When an O atom (bonded to 3 Ga; 3.20 Å from the defect) at interstitial H (charge +1; as a hydroxyl; nearest metals Ga at 2.3 Å, Ga at 2.5 Å, Ga at 2.5 Å, Ga at 2.7 Å and Zn at 2.8 Å) in amorphous Ga-Zn oxide (Ga:Zn = 2:1) is calculated with LAK on r2SCAN geometries (remark: such values missed their lab check; a learned potential made the glass; includes a lasting rearrangement of the glass), the oxygen-17 quadrupolar coupling C_Q is 5.92 MHz.

We ran HSE06 on r2SCAN geometries on an O atom (bonded to 2 In, 1 Ga and 1 Zn; 3.61 Å from the defect) at interstitial H (charge +1; as a hydroxyl; nearest metals In at 2.6 Å, Zn at 2.7 Å, In at 2.7 Å, Ga at 2.7 Å and In at 3.0 Å) in amorphous indium gallium zinc oxide with an atomic ratio of In:Ga:Zn = 2:1:2 (remark: such values missed their lab check; a learned potential made the glass) and found that its oxygen-17 quadrupolar coupling C_Q is -3.44 MHz.

When an O atom (bonded to 4 In; 2.81 Å from the defect) at an O vacancy (charge +2; the missing O was bonded to 4 In; nearest metals In at 1.8 Å, In at 2.3 Å, In at 2.5 Å, In at 2.8 Å and Ga at 3.5 Å) in amorphous In-Ga oxide (In:Ga = 2:1) is calculated with r²SCAN (remark: such values missed their lab check; a learned potential made the glass; includes a lasting rearrangement of the glass), the oxygen-17 quadrupolar coupling C_Q is 4.27 MHz and the EFG asymmetry parameter η is 0.70.

When an O atom (bonded to 1 In and 2 Ga at 1.83 to 2.08 Å) in amorphous In-Ga-Zn oxide (In:Ga:Zn = 1:2:1) (defect-free, quenched sample 6) is calculated with HSE06 on r2SCAN geometries (remark: such values missed their lab check; a learned potential made the glass), the oxygen-17 quadrupolar coupling C_Q is 5.15 MHz.

When an O atom (bonded to 1 Ga and 3 Zn at 1.88 to 2.09 Å) in amorphous gallium zinc oxide with an atomic Ga:Zn ratio of 1:1 (defect-free, melt-quenched sample 6) is calculated with r²SCAN (remark: such values missed their lab check; a learned potential made the glass), the oxygen-17 quadrupolar coupling C_Q is -2.65 MHz and the EFG asymmetry parameter η is 0.78.

We ran HSE06 on r2SCAN geometries on an O atom (bonded to 1 In, 1 Ga and 1 Zn; 3.01 Å from the defect) at interstitial H (charge -1; as H on metal; nearest metals Zn at 1.7 Å, In at 1.8 Å, Ga at 2.8 Å, Ga at 2.9 Å and Ga at 3.4 Å) in amorphous indium gallium zinc oxide with an atomic ratio of In:Ga:Zn = 1:4:1 (remark: such values missed their lab check; a learned potential made the glass; usually not the lowest form at this charge) and found that its oxygen-17 quadrupolar coupling C_Q is 4.96 MHz.

We ran HSE06 on r2SCAN geometries on an O atom (bonded to 2 In and 2 Ga; 3.81 Å from the defect) at interstitial H (charge -1; as a hydroxyl; nearest metals Ga at 2.3 Å, Ga at 2.3 Å, Ga at 2.7 Å, In at 2.8 Å and In at 2.9 Å) in amorphous In-Ga-Zn oxide (In:Ga:Zn = 2:3:1) (remark: such values missed their lab check; a learned potential made the glass; metals trap two of the electrons, and in HSE06 such forms are almost never as stable as charge +1) and found that its oxygen-17 quadrupolar coupling C_Q is 3.64 MHz.

When an O atom (bonded to 2 In and 1 Zn; 2.42 Å from the defect) at an O vacancy holding one H (charge +1; as H on metal; the missing O was bonded to 1 Ga and 3 Zn; nearest metals Ga at 1.8 Å, Zn at 2.1 Å, Zn at 2.4 Å, Zn at 2.5 Å and In at 3.2 Å) in amorphous indium gallium zinc oxide with an atomic ratio of In:Ga:Zn = 3:2:1 is calculated with r²SCAN (remark: such values missed their lab check; a learned potential made the glass), the oxygen-17 quadrupolar coupling C_Q is 4.61 MHz and the EFG asymmetry parameter η is 0.41.

When an O atom (bonded to 3 In at 2.05 to 2.09 Å) in amorphous indium zinc oxide with an atomic In:Zn ratio of 2:1 (defect-free, melt-quenched sample 7) is calculated with r²SCAN (remark: such values missed their lab check; a learned potential made the glass), the oxygen-17 quadrupolar coupling C_Q is 3.00 MHz and the EFG asymmetry parameter η is 0.62.

We ran r²SCAN on an O atom (bonded to 2 Ga and 1 Zn; 2.57 Å from the defect) at an O vacancy (charge +2; the missing O was bonded to 1 Ga and 3 Zn; nearest metals Zn at 2.2 Å, Ga at 2.2 Å, Zn at 2.2 Å, Zn at 2.6 Å and Ga at 3.2 Å) in amorphous indium gallium zinc oxide with an atomic ratio of In:Ga:Zn = 2:1:3 (remark: such values missed their lab check; a learned potential made the glass; includes a lasting rearrangement of the glass) and found that its oxygen-17 quadrupolar coupling C_Q is 5.42 MHz and its EFG asymmetry parameter η is 0.45.

When an O atom (bonded to 4 In at 2.16 to 2.58 Å) in amorphous indium gallium zinc oxide with an atomic ratio of In:Ga:Zn = 10:1:1 (defect-free, melt-quenched sample 6) is calculated with HSE06 on r2SCAN geometries (remark: such values missed their lab check; a learned potential made the glass), the oxygen-17 quadrupolar coupling C_Q is 3.67 MHz.

When an O atom (bonded to 4 Zn; 3.19 Å from the defect) at interstitial H (charge +1; as a hydroxyl; nearest metals Zn at 2.4 Å, Ga at 2.5 Å, Zn at 2.6 Å, Zn at 2.6 Å and Zn at 2.8 Å) in amorphous Ga-Zn oxide (Ga:Zn = 1:5) is calculated with LAK on r2SCAN geometries (remark: such values missed their lab check; a learned potential made the glass; includes a lasting rearrangement of the glass), the oxygen-17 quadrupolar coupling C_Q is 2.61 MHz.

We ran r²SCAN on an O atom (bonded to 3 Ga; 2.78 Å from the defect) at an O vacancy (charge 0; the missing O was bonded to 3 Ga; nearest metals Ga at 1.4 Å, Ga at 1.7 Å, Ga at 2.3 Å, Ga at 3.3 Å and Ga at 3.4 Å) in am-Ga2O3 (remark: such values missed their lab check; a learned potential made the glass; includes a lasting rearrangement of the glass) and found that its oxygen-17 quadrupolar coupling C_Q is 5.34 MHz and its EFG asymmetry parameter η is 0.28.

When an O atom (bonded to 4 Zn; 3.98 Å from the defect) at interstitial H (charge -1; as H on metal; nearest metals Zn at 1.7 Å, Zn at 1.8 Å, Zn at 2.2 Å, Zn at 2.7 Å and Zn at 2.7 Å) in amorphous indium zinc oxide with an atomic In:Zn ratio of 1:5 is calculated with r²SCAN (remark: such values missed their lab check; a learned potential made the glass; usually not the lowest form at this charge), the oxygen-17 quadrupolar coupling C_Q is -2.05 MHz and the EFG asymmetry parameter η is 0.38.

We ran HSE06 on r2SCAN geometries on an O atom (bonded to 3 Ga; 2.76 Å from the defect) at an O vacancy holding one H (charge -1; as H on metal; the missing O was bonded to 3 Ga; nearest metals Ga at 1.9 Å, Ga at 2.1 Å, Ga at 2.4 Å, Ga at 2.7 Å and Ga at 3.4 Å) in amorphous indium gallium oxide with an atomic In:Ga ratio of 1:2 (remark: such values missed their lab check; a learned potential made the glass; it may ionize in a larger cell; metals trap two of the electrons, and in HSE06 such forms are almost never as stable as charge +1) and found that its oxygen-17 quadrupolar coupling C_Q is 4.94 MHz.

When an O atom (bonded to 4 Zn at 1.89 to 1.97 Å) in amorphous gallium zinc oxide with an atomic Ga:Zn ratio of 1:2 (defect-free, melt-quenched sample 6) is calculated with r²SCAN (remark: such values missed their lab check; a learned potential made the glass), the oxygen-17 quadrupolar coupling C_Q is -1.82 MHz and the EFG asymmetry parameter η is 0.71.

When an O atom (bonded to 4 In; 3.85 Å from the defect) at interstitial H (charge +1; as a hydroxyl; nearest metals In at 2.5 Å, In at 2.6 Å, In at 2.7 Å, In at 2.8 Å and In at 3.0 Å) in amorphous In2O3 is calculated with LAK on r2SCAN geometries (remark: such values missed their lab check; a learned potential made the glass; the sign means little, as η is near 1), the oxygen-17 quadrupolar coupling C_Q is -1.51 MHz.

When an O atom (bonded to 1 In, 1 Ga and 2 Zn; 3.97 Å from the defect) at an O vacancy with one H 3.6 Å away (charge -1; as H on metal; the missing O was bonded to 3 In and 1 Ga; the metals nearest to the vacant site are Zn at 1.5 Å, Ga at 1.6 Å, In at 2.5 Å, Zn at 2.8 Å and Zn at 3.5 Å) in amorphous In-Ga-Zn oxide (In:Ga:Zn = 3:1:2) is calculated with HSE06 on r2SCAN geometries (remark: such values missed their lab check; a learned potential made the glass; it may ionize in a larger cell; metals trap two of the electrons, and in HSE06 such forms are almost never as stable as charge +1), the oxygen-17 quadrupolar coupling C_Q is -2.89 MHz.

When an O atom (bonded to 1 In, 1 Ga and 2 Zn; 3.47 Å from the defect) at an O vacancy with one H 4.2 Å away (charge -1; as H on metal; the missing O was bonded to 4 Zn; the metals nearest to the vacant site are Zn at 1.5 Å, Zn at 1.7 Å, In at 2.1 Å, Zn at 2.7 Å and Zn at 3.3 Å) in amorphous indium gallium zinc oxide with an atomic ratio of In:Ga:Zn = 1:1:4 is calculated with LAK on r2SCAN geometries (remark: such values missed their lab check; a learned potential made the glass; it may ionize in a larger cell; metals trap two of the electrons, and in HSE06 such forms are almost never as stable as charge +1), the oxygen-17 quadrupolar coupling C_Q is 2.43 MHz.

When an O atom (bonded to 2 Ga and 1 Zn; 3.08 Å from the defect) at interstitial H (charge -1; as H on metal; nearest metals Ga at 1.5 Å, Ga at 2.4 Å, Ga at 2.6 Å, Ga at 3.0 Å and Ga at 3.1 Å) in amorphous Ga-Zn oxide (Ga:Zn = 5:1) is calculated with HSE06 on r2SCAN geometries (remark: such values missed their lab check; a learned potential made the glass; usually not the lowest form at this charge), the oxygen-17 quadrupolar coupling C_Q is 5.87 MHz.

We ran LAK on r2SCAN geometries on an O atom (bonded to 3 In and 1 Ga; 3.83 Å from the defect) at interstitial H (charge +1; as a hydroxyl; nearest metals In at 2.7 Å, In at 2.7 Å, In at 2.8 Å, In at 2.9 Å and In at 3.0 Å) in amorphous indium gallium oxide with an atomic In:Ga ratio of 3:1 (remark: such values missed their lab check; a learned potential made the glass; includes a lasting rearrangement of the glass; the sign means little, as η is near 1) and found that its oxygen-17 quadrupolar coupling C_Q is -2.70 MHz.

When an O atom (neighbours Zn at 1.91 Å (which has 4 O), Zn at 1.93 Å (4 O), In at 2.11 Å (4 O); 2.7 Å from the defect) at interstitial H (charge -1; as H on metal; nearest metals Zn at 1.7 Å, In at 1.9 Å, Zn at 2.2 Å, Zn at 3.3 Å and In at 3.5 Å) in amorphous In-Ga-Zn oxide (In:Ga:Zn = 5:1:6) is calculated with LAK on r2SCAN geometries (remark: such values missed their lab check; a learned potential made the glass; usually not the lowest form at this charge), the oxygen-17 quadrupolar coupling C_Q is 4.10 MHz and the EFG asymmetry parameter η is 0.33.

When an O atom (bonded to 1 In and 2 Zn at 1.90 to 2.11 Å) in amorphous indium gallium zinc oxide with an atomic ratio of In:Ga:Zn = 1:3:6 (defect-free, melt-quenched sample 8) is calculated with HSE06 on r2SCAN geometries (remark: such values missed their lab check; a learned potential made the glass), the oxygen-17 quadrupolar coupling C_Q is 5.38 MHz.

We ran HSE06 on r2SCAN geometries on an O atom (bonded to 1 In and 2 Zn; to 2 In and 2 Zn without the defect; 2.23 Å from the defect) at an O vacancy (charge 0; the missing O was bonded to 2 In and 2 Zn; nearest metals Zn at 2.1 Å, Zn at 2.2 Å, In at 2.3 Å, In at 2.6 Å and Zn at 3.3 Å) in amorphous In-Zn oxide (In:Zn = 1:2) (remark: such values missed their lab check; a learned potential made the glass) and found that its oxygen-17 quadrupolar coupling C_Q is -4.53 MHz.